First-principles data

Calculations on a near-interface Si_C defect in SiO2/4H-SiC(1-100) (distance to interface 1: 1.9 Å, within 4H-SiC, site coordination: 4 Si) with DFT-HSE06 (remark: one site in one model) yield a net spin moment (charge state +2) of 0.00 μB, a length of the Si atom's shortest bond, to Si (charge state +2) of 2.181 Å and an intrinsic atomic orbital (IAO) charge of the Si atom (charge state +2) of -0.07 e. Calculations on the ligand transfer F* + Ga(NMe2)3 → NMe2* + GaF(NMe2)2, which hands NMe2 to a top La atom (originally bonded to 9 F) on LaF3(0001) (1.33 nm² cell) with RPBE//r²SCAN+rVV10 (remark: r2SCAN+rVV10 missed its lab check on barriers; a higher saddle may lie on the way; a lower path may exist) yield an activation barrier (from the adsorbed state) of 1.53 eV, a transition-state energy (relative to the separated reactants) of 1.87 eV, a reverse barrier (from the adsorbed products) of 0.37 eV and an overall barrier (largest rise from any state to a later one, desorption included) of 1.87 eV.